DFT results

Q: What does r2SCAN give for BaGa₂Te₄ (Cccm)?
A: The shear modulus (VRH average) is 13.81 GPa, the Hill-averaged Young's modulus is 34.53 GPa, the Poisson's ratio (Voigt–Reuss–Hill average) is 0.250, the polycrystalline longitudinal sound velocity is 2.829 km/s, the polycrystalline shear wave velocity is 1.633 km/s and the elastic-constant Debye temperature TD is 163.4 K.

Task: estimate the MACE-MPA-0+D3(BJ) (machine-learned potential) result for Bi3SbGe2O10 (P1).
Answer: shear modulus (VRH average) 40.24 GPa, Hill-averaged Young's modulus 99.40 GPa, max. Γ phonon freq. (computed cell) 762.1 cm⁻¹, excess enthalpy over a mechanical mixture of Cmc21 Bi₂GeO₅ and Cmc21 Sb₂GeO₅ -3.895 meV per atom, Poisson's ratio (Voigt–Reuss–Hill average) 0.235 and polycrystalline longitudinal sound velocity 3.943 km/s

Task: estimate the SevenNet-0 (machine-learned potential) result for NiAg3Cu2Al8 (Pm) (remark: doubtful: it relaxed to a cell whose proportions differ from the given one's by over 8%).
Answer: shear modulus (VRH average) 11.56 GPa, Hill-averaged Young's modulus 32.56 GPa, max. Γ phonon freq. (computed cell) 349.1 cm⁻¹, excess enthalpy over a mechanical mixture of R3m Ag₂CuAl₄ and R3m Ni₂CuAl₄ 0.028 meV per atom, Poisson's ratio (Voigt–Reuss–Hill average) 0.408 and polycrystalline longitudinal sound velocity 3.688 km/s

Task: estimate the SevenNet-0 (machine-learned potential) result for MgZn₂SSe₂ (I4̄m2).
Answer: shear modulus (VRH average) 22.38 GPa, Hill-averaged Young's modulus 59.45 GPa, elastic stiffness coefficient c11 93.99 GPa, elastic stiffness coefficient c12 29.01 GPa, elastic stiffness coefficient c13 48.50 GPa and elastic stiffness coefficient c33 78.54 GPa